DFT results

formula, symmetry, case, method, remark, quadrupole coupling constant C_Q(²⁷Al) [MHz], site spin magnetisation (Voronoi-cell integration) [electrons]
wurtzite AlN, P63mc, "C on N's site, charge +2, spin 1/2, about Cs symmetry, nucleus: Al with 3 N at 1.85 to 1.88 Å and 1 C at 1.95 Å, 1.95 Å from the atom with the most spin", r2SCAN on HSE06 geometries, this charge is never the stable one; the ground state is unsure, 4.80, 0.003
α-alumina, R-3c, "v(Al)-C(Al) complex, charge -1, spin 1/2, about C1 symmetry, nucleus: Al with 6 O at 1.80 to 2.05 Å, 1.94 Å from the atom with the most spin", r2SCAN on HSE06 geometries, -, 5.81, -0.006